Calculated properties

PBEsol predicts that V3Mo2Ru intermetallic (space group No. 123) has a unit-cell parameter a of 3.012 Å and a c of 9.076 Å.
r2SCAN predicts that ZnSe (space group R3m) has a unit-cell parameter a of 4.002 Å and a c of 29.53 Å.
r2SCAN predicts that Re substituting for Ti in MoSi2-type Ti2Pd (space group I4/mmm) (1 in 18) has a unit-cell parameter a of 3.091 Å, a c of 9.968 Å, an avg. dopant–NN distance (14 neighbors) of 2.935 Å and an atomic volume change ΔΩ/Ω0 of -0.352 %.
r2SCAN predicts that Zn2SSe (space group Pmc21) has a unit-cell parameter a of 3.902 Å, a b-axis length of 6.769 Å and a c of 12.79 Å.
r2SCAN predicts that Al-site Na (NaAl) (site 2 of 2) in D022 NbAl3 (x_Na = 6.67%) has a unit-cell parameter a of 3.842 Å, a c of 8.776 Å, an avg. dopant–NN distance (12 neighbors) of 2.884 Å and an atomic volume change ΔΩ/Ω0 of 2.703 %.
r2SCAN predicts that Al-site In (InAl) in ScAl2Si (scandium aluminum silicide) (space group No. 123) (1 of 16 replaced) has a unit-cell parameter a of 3.951 Å, a c of 4.299 Å, an avg. dopant–NN distance (12 neighbors) of 2.974 Å and an atomic volume change ΔΩ/Ω0 of 1.688 %.
r2SCAN gives Zn-site Cu (CuZn) (site 3 of 5) in MgZn5O6 (magnesium zinc oxide) (space group No. 6) (1 of 10 replaced) a unit-cell parameter a of 5.555 Å, a b-axis length of 3.228 Å, a c of 7.884 Å, an avg. dopant–NN distance (4 neighbors) of 1.979 Å and an atomic volume change ΔΩ/Ω0 of -0.145 %.
r2SCAN gives In-site Co (CoIn) in zinc blende InSb (1 of 16 replaced) a unit-cell parameter a of 6.508 Å, an avg. dopant–NN distance (4 neighbors) of 2.579 Å and an atomic volume change ΔΩ/Ω0 of -2.234 %.
r2SCAN gives Co-site Ru (RuCo) in Zr3Co2PtAl3 intermetallic (space group No. 189) (1 of 6 replaced) a unit-cell parameter a of 7.017 Å, a c of 3.487 Å, an avg. dopant–NN distance (9 neighbors) of 2.734 Å and an atomic volume change ΔΩ/Ω0 of 0.960 %.
r2SCAN predicts that SnGe11Si4 (space group P1) has a unit-cell parameter a of 3.996 Å, a b-axis length of 6.924 Å and a c of 13.74 Å.
r2SCAN gives CoPt3Ni2Si6 (cobalt platinum nickel silicide) (space group No. 99) a unit-cell parameter a of 3.291 Å and a c of 14.44 Å.
r2SCAN gives Ru-site Au (AuRu) (site 3 of 3) in Mo2Ru5 intermetallic (space group No. 166) (x_Au = 20%) a unit-cell parameter a of 2.742 Å, a c of 47.58 Å, an avg. dopant–NN distance (12 neighbors) of 2.832 Å and an atomic volume change ΔΩ/Ω0 of 4.189 %.
r2SCAN predicts that In3Ga3P2As4 (space group P3m1) has a unit-cell parameter a of 4.103 Å and a c of 20.33 Å.
r2SCAN+D3(BJ) predicts that Zr3TiTe8 (space group C2/m) has a unit-cell parameter a of 27.60 Å, a b-axis length of 3.934 Å and a c of 6.799 Å.
r2SCAN gives Pt-site Co (CoPt) in Cu3Au-type PtCu3 (1 of 8 replaced) a unit-cell parameter a of 3.674 Å, an avg. dopant–NN distance (12 neighbors) of 2.564 Å and an atomic volume change ΔΩ/Ω0 of -0.773 %.
PBEsol gives a slab cut parallel to the (100) plane of Fe4Pt2Pd2Ni intermetallic (thickness t ≈ 11 Å (ordered-cell indices)) a unit-cell parameter a of 3.631 Å, a b-axis length of 6.011 Å, an average nearest-neighbor distance of 2.514 Å and a vertical distance between the top and bottom atoms of 9.512 Å.